DFT results

H-covered Si(001)-2×1, band of the wag of SiH2 bonded to two Si (one mode per cell) at the reacting site before the step H* + H* → H2(g) (with both atoms from the first of two neighbouring top atoms that aren't dimerised (SiH-H and GeH-H); each site atom also has an outer H), 2.4 nm² cell by rev-vdW-DF2 -> harmonic frequency ω 629 cm-1